DFT results

r2SCAN on HSE06 geometries run on hafnium silicate (I4_1/amd), Y-Si pair (YHf–SiHf), charge -2, spin 1/2, about C1 symmetry, nucleus: O with 1 Si at 1.60 Å and 1 Hf at 2.13 Å, 2.48 Å from the atom with the most spin finished: quadrupole coupling eQVzz/h of ¹⁷O = -2.42 MHz, net spin on the atom (in its Voronoi cell) = 0.055 electrons